First-principles data

crystal	system	functional	result
intermediate in the aqueous oxidation of the Si-Ge bond of SiH(GeH3)2-GeH3 (a cluster model of SiGe) by H2O2 with NH3	3 further explicit waters, etchant at 1 mol/L, its parts already together, multistep oxidation; at this point: adduct	ωB97M-V/SMD//B3LYP-D4	Wiberg index of the scissile Si–Ge bond to the leaving group 0.92; IAO partial charge of the central Si 0.46 e; IAO charge on the leaving Ge 0.17 e; Wiberg bond index of the newly formed Si–O bond 0.36
intermediate in the aqueous oxidation of the Si-Ge bond of SiH(GeH3)(OH)-GeH3 (a cluster model of SiGe) by H2O2 with NH3	3 further explicit waters, etchant at 1 mol/L, its parts already together, multistep oxidation; at this point: adduct	ωB97M-V/SMD//B3LYP-D4	Wiberg index of the scissile Si–Ge bond to the leaving group 0.92; IAO partial charge of the central Si 0.84 e; IAO charge on the leaving Ge 0.14 e
SiH2(GeH3)-GeH3 cluster model of SiGe at the second transition state of silicon–germanium bond scission by OH⁻ in aqueous medium	no further explicit waters, etchant at 1 mol/L, associative path; at this point: Si-Ge breaks	ωB97M-V/SMD//B3LYP-D4	Wiberg index of the scissile Si–Ge bond to the leaving group 0.39; IAO partial charge of the central Si 0.78 e; IAO charge on the leaving Ge -0.21 e